First-principles data

AuCu5Al2 (I4/mmm)
functional: DFT-r2SCAN
energy of formation: -0.18 eV/atom